Crystal & Case & Functional & Remark & Result \\
\hline
bare (110) surface of rutile SnO₂ & Si atom (in C3H9Si; bonded to 3 C, and to O of the surface) of reacted SiMe3Cl (split into C3H9Si (on O) and Cl (on Sn)), coverage 0.78 × 10¹⁴ cm⁻² & r2SCAN+rVV10 & other products may be lower & minimum Si–C bond length 1.85 Å; longest Si–C bond length 1.88 Å; interatomic distance of the Si-O bond (adsorbate to substrate) 1.71 Å; height relative to the topmost heavy atom of the surface before adsorption 1.7 Å \\
H-terminated 4H-SiC(0001) (one H per surface Si) & surface Si atom (bonded to 3 C, and to F of the adsorbate; level with the adsorbate-free surface's top heavy atom; one of 2 alike) beside reacted ClF3 (split into ClF (with no bond to the surface) and 2 × F (on Si)), coverage 1.02 × 10¹⁴ cm⁻² & r2SCAN+rVV10 & other products may be lower & minimum Si–C bond length 1.86 Å; longest Si–C bond length 1.87 Å; Si–F bond length to the adsorbate 1.60 Å \\
W(110) with half a monolayer of O adsorbed at three-fold hollows in a (2×1) pattern & Si atom (in C3H9Si; bonded to 3 C, and to O of the surface) of reacted SiMe3Cl (split into C3H9Si (on O) and Cl (on W)), coverage 0.88 × 10¹⁴ cm⁻² & r2SCAN+rVV10 & other products may be lower & minimum Si–C bond length 1.85 Å; longest Si–C bond length 1.86 Å; interatomic distance of the Si-O bond (adsorbate to substrate) 1.73 Å; height relative to the topmost heavy atom of the surface before adsorption 2.0 Å \\